First-principles data

| crystal | case | functional | remark | harmonic wavenumber (intensity-weighted mean) [cm-1] |
|---|---|---|---|---|
| (101)-oriented alpha-cristobalite SiO2 with 4.9 Q3 Si-OH surface sites per nm² | band of the rock of CH3 bonded to Si (mixed with the antisymmetric Si-C stretch of CH3 bonded to Si; the 3rd highest in wavenumber of 3 such; 2 modes per cell) at the reacting site before the step O-SiMe3* + Si2Cl6 → O-Si(SiCl3)Cl2* + SiMe3Cl (earlier: SiMe3(NMe2) binds at O-H and loses NMe2 as HNMe2; SiCl3 = trichlorosilyl), 1.6 nm² cell | rev-vdW-DF2 | such values missed their lab check in r2SCAN+rVV10; less sure, as it couples to atoms that were held | 659 |